DFT results

intermetallic TaW₆Mo (P4/mmm), substitutional Nb on the Ta site (Nb_Ta), on 1 of 4 sublattice sites by SevenNet-l3i5 (machine-learned potential) => substitution energy 0.33 eV
intermetallic Ca₂In₈Sn (Cmmm), substitutional Ga on the In site (Ga_In) (site 3 of 3), on 1 of 24 sublattice sites by HSE => substitution energy 0.18 eV
calcium vanadium boride CaVB₄ (P6/mmm), substitutional Mn on the vanadium site (Mn_V), on 1 of 4 sublattice sites by mBEEF => substitution energy 2.15 eV
V₆GeSb (Pm3̄), substitutional Zn on the Ge site (Zn_Ge), on 1 of 4 sublattice sites by SevenNet-0 (machine-learned potential) => substitution energy 1.08 eV